Simulation summary

compound & symmetry & system & functional & remark & result \\
\hline
zinc blende InAs & F-43m & indium-site gold, neutral charge state, spin moment 2 μB, defect density 1×10²⁰ cm⁻³ & HSE06 (partly with r2SCAN force constants) + T-matrix and Boltzmann transport & the same calculation in r2SCAN missed its lab check; leaves out scattering by the defect's spin or reorientation; from a small supercell, whose images affect the defect strongly & mean phonon-defect scattering rate (0.5 THz) 2.1 ns⁻¹; mean phonon-defect scattering rate (1 THz) 200 ns⁻¹; mean phonon-defect scattering rate (1.5 THz) 64 ns⁻¹; mean phonon-defect scattering rate (2 THz) 62 ns⁻¹ \\
ZnInGaO4 & R3m & zinc-site tin, ordered host, 1×10²⁰ defects per cm³ in charge state +2, excluding free-carrier scattering & PBEsol (partly with r2SCAN force constants) + T-matrix and Boltzmann transport & the same calculation in r2SCAN missed its lab check on dopants that give free carriers; the defect's scattering is probably a little low; the real, disordered material conducts heat much less well & mean phonon-defect scattering rate (0.5 THz) 0.013 ns⁻¹; mean phonon-defect scattering rate (1 THz) 0.25 ns⁻¹ \\
cubic In2O3 & - & nickel in an interstitial position, defect charge +4, concentration 1e20 cm⁻³, carrier-phonon scattering not included & r2SCAN + T-matrix and Boltzmann transport & this method missed its lab check on dopants that give free carriers; the defect's scattering is probably a little low & mean phonon-defect scattering rate (0.5 THz) 0.55 ns⁻¹; mean phonon-defect scattering rate (1 THz) 8.9 ns⁻¹; mean phonon-defect scattering rate (1.5 THz) 47 ns⁻¹; mean phonon-defect scattering rate (2 THz) 220 ns⁻¹; mean phonon-defect scattering rate (3 THz) 190 ns⁻¹; mean phonon-defect scattering rate (4 THz) 200 ns⁻¹ \\